- ordered AlTe0.5Se0.5, atomically thin sheet: GGA-PBEsol softest optical mode frequency at q = 0 (negative if unstable) 51.02 1/cm
- Cs2NaYCl6 in P4/mmm, P4/mmm chemical order, 33% hetero-pairs: HSEsol calculated Eg 3.8 eV
- VSnS4, atomically thin sheet, strained +2% along both in-plane axes: LDA (VWN) net magnetic moment μ 0.1 μB per atom
- ordered Sc0.5In0.5N in Amm2: PET-OMat-S (machine-learned potential) mean atomic volume 12 Å³ per atom